{"formula": "BaB5O7F3", "sg": "Cmc21", "xc": "r2SCAN shifted to the HSE06 gap", "long-wavelength index of refraction": 1.52, "electronic contribution to the dielectric constant": 2.30, "index of refraction n for 589 nm light": 1.53, "long-wavelength Δn": 0.062, "optical birefringence at 589 nm": 0.064, "Abbe value": 96}
{"formula": "TiTlRbO3", "sg": "Cmcm", "xc": "r²SCAN", "energy above the convex hull [meV per atom]": 17, "cohesive energy of the solid [eV atom⁻¹]": 5.01, "ρ [g/cc]": 5.57, "formation energy with SOC [eV atom⁻¹]": -2.312}
{"formula": "MnTb3B7", "sg": "Cmcm", "xc": "r²SCAN", "number of electrons in occupied 5d states per Tb atom": 2.1, "band center ε_5d − EF of occupied Tb states [eV]": -3.16, "number of electrons in occupied 3d states per Mn atom": 5.7, "band center ε_3d − EF of occupied Mn states [eV]": -2.52, "number of electrons in occupied 2p states per B atom": 2.4, "band center ε_2p − EF of occupied B states [eV]": -3.79}
{"formula": "C18H34B2FeN2", "sg": "P-1", "xc": "HSE06", "calculated direct band gap [eV]": 4.81, "calculated E_gap with SO coupling [eV]": 4.78}
{"formula": "Ti3LaO7", "sg": "P21/m", "xc": "r2SCAN+U", "electron effective mass for density of states calculations [mₑ]": 6.3, "effective density of states for electrons at T = 300 K [per cm³]": 4e+20, "energy difference from the first conduction band to the next with the same spin [eV]": 0.00, "effective mass (holes) [mₑ]": 14, "valence band DOS mass [mₑ]": 11, "valence band effective density of states Nv at 300 K [per cm³]": 9.5e+20}
{"formula": "CuGd2CsS4", "sg": "Cmcm", "xc": "r2SCAN+rVV10 shifted to the HSE06 gap", "n (E ∥ a, λ = 589 nm)": 2.61, "refractive index at 589 nm for light polarized along b": 2.49, "refractive index along the c axis at 589 nm": 2.69}
{"formula": "RbV4Cl11", "sg": "Pmma", "xc": "r2SCAN+U+rVV10", "volume per atom [Å^3/atom]": 23}
{"formula": "GaCa3", "sg": "P42/n", "xc": "r²SCAN", "Vzz at the Ga nucleus [×10²¹ V/m²]": -3.66, "EFG asymmetry parameter η at the Ga site": 0.20, "magnitude of CQ(Ga) [MHz]": 15.1, "highest nuclear quadrupole resonance frequency of gallium [MHz]": 7.62}
{"formula": "CrVTi", "sg": "I4mm", "xc": "r²SCAN", "unscreened Drude plasma energy [eV]": 3.98, "minimum Drude plasma frequency over polarization directions [eV]": 2.80, "lowest-energy plasmon [eV]": 9.63, "solar absorptance of an opaque sample [%]": 44, "visible light transmittance of a 10 nm film [%]": 20, "hyperbolic bandwidth [eV]": 0.00}
{"formula": "LaSeO3F", "sg": "P-1", "xc": "r²SCAN", "average net Bader charge per La atom [e]": 2.32, "average net Bader charge per Se atom [e]": 2.09, "average net Bader charge per O atom [e]": -1.20, "average net Bader charge per F atom [e]": -0.80}
{"formula": "Mn3Ag2S6", "sg": "C2/m", "xc": "r²SCAN", "nearest-neighbour bond length d(Mn–S) [Å]": 2.38, "nearest-neighbour bond length d(Ag–S) [Å]": 2.52}
{"formula": "In2Pd9Ta", "sg": "P4/mmm", "xc": "r²SCAN", "Ta 5d projected DOS at the Fermi level (states/eV per Ta atom)": 0.33, "Pd 4d projected DOS at the Fermi level (states/eV per Pd atom)": 0.17, "In 5s projected DOS at the Fermi level (states/eV per In atom)": 0.094, "In 5p projected DOS at the Fermi level (states/eV per In atom)": 0.15}
{"formula": "C7H4FeN3O2S2", "sg": "P-1", "xc": "r2SCAN+rVV10", "elastic constant C45 [GPa]": -1.1, "elastic constant C46 [GPa]": -0.6, "elastic constant C56 [GPa]": -0.8}
{"formula": "YAgCuTe3", "sg": "P21/m", "xc": "r2SCAN+rVV10", "average imaginary part of the interband relative permittivity (800–2500 nm)": 10}
{"formula": "WP2O7", "sg": "P21", "xc": "r2SCAN+U", "energy above the convex hull [meV per atom]": 0.0, "ρ [g/cc]": 4.29}
{"formula": "Rh2Nb6Ti", "sg": "C2/m", "xc": "r²SCAN", "incompressibility [GPa]": 194}